First-principles data

Compound  System  Method  Remark  Result
a-Si3N4 with 4.3 NH2/nm² and 4.3 NH/nm²  reaction CoCp(CO)2 → Co(C5H5)(CO)* + CO (CoCp(CO)2 = dicarbonyl(cyclopentadienyl)cobalt), supercell area of 1.16 nm²  r²SCAN+rVV10  this method missed its lab check on barriers; a spin crossing wasn't calculated; its edge-sharing tetrahedra may be unusually reactive; its electronic state is in doubt; one patch of a glass that a learned potential made; the slab has a lower form  E_TS − E_IS, with the adsorbed state as initial state (IS) 1.41 eV; transition-state energy relative to the separated reactants 0.66 eV
Si(100)-(2×1), with one F on each dimer atom  etch step F2(g) → F (on a further Si and a further Si) + F (on the site's own Si), with the surface's Si-Si parted (the first reaction of F2 near the Si-Si back bond of (*Si)2SiF2; once the site has reacted with 1 F2), 1.18 nm² cell  HSE06-D3(BJ)//r²SCAN+rVV10  r2SCAN+rVV10 missed its lab check on barriers; another bond may react more easily; the saddle may be that of another motion  forward activation barrier starting from the adsorbed reactant 0.09 eV; transition-state energy relative to the separated reactants 0.05 eV; energy barrier for the back reaction 5.71 eV; effective barrier, defined as the largest rise from any state to a later state 0.09 eV
bare TiN(100)  reaction MeSH → SMe* + H* (by S-H scission, on the surface's metal atoms; MeSH = methanethiol), 1.16 nm² cell  optB88-vdW//r²SCAN+rVV10  r2SCAN+rVV10 missed its lab check on barriers; a structure isn't fully relaxed  E_TS − E_IS, with the adsorbed state as initial state (IS) 0.61 eV; transition-state energy relative to the separated reactants -0.17 eV
alpha-cristobalite SiO2 (101) surface, single silanol coverage 4.9 /nm²  reaction In-O-H* + Hf(NMe2)4 → In-O-Hf(NMe2)3* + HNMe2 (next cycle's ligand exchange; following O-H* + InMe3 → O-InMe2* + CH4 and then O-InMe2* + H2O → O-InMe(OH)* + CH4 and then O-InMe(OH)* + H2O → O-In(OH)2* + CH4; the grafted In is bonded to one O and one OH of the surface), surface supercell of 1.63 nm²  rev-vdW-DF2//r²SCAN+rVV10  r2SCAN+rVV10 missed its lab check on barriers; a barrierless path may exist; a lower path may exist  surface reaction barrier from the adsorbed reactant, E_act 0.44 eV; transition-state energy relative to the separated reactants -1.54 eV; E_b,rev referenced to the adsorbed products 1.06 eV; overall energy barrier including desorption (largest rise from any state to a later one) 1.34 eV
a-HfO2 with a surface OH coverage of 6.7 per nm²  reaction O-H* + BuCCH → O-(BuCCH·H)* (BuCCH = 1-hexyne), supercell area of 1.19 nm²  HSE06-D3(BJ)//r²SCAN+rVV10  r2SCAN+rVV10 missed its lab check on barriers; a lower path may exist; one patch of a glass that a learned potential made  E_TS − E_IS, with the adsorbed state as initial state (IS) 1.83 eV; transition-state energy relative to the separated reactants 0.69 eV
bare W(110)  reaction C2H5O* → C2H4 + OH* at a full inhibitor layer of ethanol (bound by EtOH → C2H5O* + ½ H2; 6.7 per nm²), 1.48 nm² cell  optB88-vdW//r²SCAN+rVV10  r2SCAN+rVV10 missed its lab check on layers' densities and losses  activation barrier 0.97 eV; highest energy barrier from a minimum lying on the path itself 1.77 eV; reaction energy before product desorption 0.55 eV; energy of reaction to the separated products 0.83 eV; ΔE_des (gaseous product) 0.28 eV
hydroxylated wurtzite ZnO(10-10), with 3.0 terminal OH, 3.0 bridging OH and 3.0 H2O per nm²  reaction O-H* + ZrCl4 → O-ZrCl3* + HCl (first ligand exchange), surface supercell of 1.34 nm²  RPBE//r²SCAN+rVV10  r2SCAN+rVV10 missed its lab check on barriers; other bonds change too; the saddle may be that of another motion  surface reaction barrier from the adsorbed reactant, E_act 1.13 eV; transition-state energy relative to the separated reactants 0.74 eV; E_b,rev referenced to the adsorbed products 0.06 eV
Si(001)-(2×1):Cl surface with SB steps of the rebonded type, bare only at the reaction site  reaction CH3* + H* → CH4(g) (recombinative desorption) at two neighbouring rebonded atoms at a step's foot (Ge-CH3 and Ge-H), surface supercell of 4.73 nm²  HSE06-D3(BJ)//r²SCAN+rVV10  r2SCAN+rVV10 missed its lab check on barriers; a state with two lone dangling bonds may have a lower, spin-polarized form  activation energy 2.48 eV; E_b,rev referenced to the adsorbed products 1.24 eV
fluorinated monoclinic ZrO2(-111), with 18.0 F per nm²  ligand transfer F* + Hhfac → hfac* + HF, which hands hfac to a top Zr atom (originally bonded to 5 F and 3 O), 1.33 nm² cell  HSE06-D3(BJ)//r²SCAN+rVV10  r2SCAN+rVV10 missed its lab check on barriers; a lower path may exist; the starting site has a lower form; the surface is metastable, as it has a lower form  forward activation barrier starting from the adsorbed reactant 1.17 eV; transition-state energy relative to the separated reactants 0.50 eV; reverse barrier height referenced to the adsorbed products 0.08 eV
hydroxylated α-Al2O3(0001) with 15.3 bridging OH/nm²  reaction O-SiMe3* + NH3 → O-H* + SiMe3(NH2) (inhibitor's displacement; following O-H* + SiMe3(NMe2) → O-SiMe3* + HNMe2; the grafted Si is bonded to one O of the surface), surface supercell of 1.37 nm²  rev-vdW-DF2//r²SCAN+rVV10  not checked against measurements  surface reaction barrier from the adsorbed reactant, E_act 2.08 eV; transition-state energy relative to the separated reactants 1.61 eV; E_b,rev referenced to the adsorbed products 1.81 eV
a-Ta2O5 with a surface OH coverage of 4.7 per nm²  reaction Ru(EtCp)(dmpd) → Ru(EtCp)* + dmpd* (Ru(EtCp)(dmpd) = (2,4-dimethylpentadienyl)(ethylcyclopentadienyl)ruthenium), supercell area of 1.27 nm²  ωB97M-V//r²SCAN+rVV10  r2SCAN+rVV10 missed its lab check on barriers; a lower path may exist; one patch of a glass that a learned potential made; the slab has a lower form  E_TS − E_IS, with the adsorbed state as initial state (IS) 2.86 eV; transition-state energy relative to the separated reactants 1.29 eV
H-terminated Si(001)-(2×1) apart from the reaction site, with one P atom in the nearest equivalent top-layer site not bonded to the reaction site  reaction Cl* + H* → HCl(g) (recombinative desorption) at the two atoms of one dimer (Si-Cl and Si-H), P left uncapped by H, simulation cell 2.36 nm² in area  HSE06-D3(BJ)//r²SCAN+rVV10  r2SCAN+rVV10 missed its lab check on barriers; a bare dimer is flat rather than buckled in some state; a lower path may exist; no saddle was found  activation energy 2.99 eV; overall energy barrier including desorption (largest rise from any state to a later one) 2.99 eV
bare NiAl(110)  etch step HF(g) → F (on 1 Al) + H (on 1 Al and 2 Ni) (HF breaking its H-F bond), 0.92 nm² cell  rev-vdW-DF2//r²SCAN+rVV10  not checked against measurements  forward activation barrier starting from the adsorbed reactant 0.11 eV; transition-state energy relative to the separated reactants -0.11 eV; energy barrier for the back reaction 1.24 eV; effective barrier, defined as the largest rise from any state to a later state 0.11 eV
a-TiO2 with a surface OH coverage of 4.1 per nm²  reaction Hf(MeCp)2Me(OMe) → Hf(MeCp)2(OMe)* + Me* (Hf(MeCp)2Me(OMe) = methoxo(methyl)bis(methylcyclopentadienyl)hafnium), supercell area of 1.46 nm²  optB88-vdW//r²SCAN+rVV10  r2SCAN+rVV10 missed its lab check on barriers; a lower path may exist; one patch of a glass that a learned potential made; the saddle covers only part of the step  E_TS − E_IS, with the adsorbed state as initial state (IS) 0.96 eV; transition-state energy relative to the separated reactants -0.73 eV
OH-terminated amorphous InGaZnO4 (6.9 OH/nm²)  reaction O-ZrCl3* + H2O → O-ZrCl2(OH)* + HCl (co-reactant's ligand exchange; following O-H* + ZrCl4 → O-ZrCl3* + HCl; the grafted Zr is bonded to one O and one OH of the surface), surface supercell of 1.16 nm²  rev-vdW-DF2//r²SCAN+rVV10  r2SCAN+rVV10 missed its lab check on barriers; a higher saddle may lie on the way; one patch of a glass that a learned potential made; other bonds change too; the reference surface relaxed to a lower form  surface reaction barrier from the adsorbed reactant, E_act 1.05 eV; transition-state energy relative to the separated reactants 0.16 eV; E_b,rev referenced to the adsorbed products 0.13 eV; overall energy barrier including desorption (largest rise from any state to a later one) 1.27 eV
otherwise bare Si(001)-(2×1) with one C atom immediately beneath the site  reaction BH2* → BH* + H* (decomposition of an adsorbed fragment; the group's H moves to a surface Si atom that is three or more bonds from its site, and its B atom bonds to a surface Si atom that is two bonds from its site) at the two atoms of one dimer (Si-BH2 and Si-H), surface supercell of 2.36 nm²  rev-vdW-DF2//r²SCAN+rVV10  r2SCAN+rVV10 missed its lab check on barriers; the surface rearranged as it relaxed  activation energy 0.86 eV; activation energy for the back reaction 1.01 eV